HSE06 gives W2Ru5Pt (Amm2) a calculated energy gap of 0.00 eV.
GGA-PBEsol gives Co4Ir2MoNb (Cmmm, No. 65) a formation enthalpy of -0.22 eV per atom.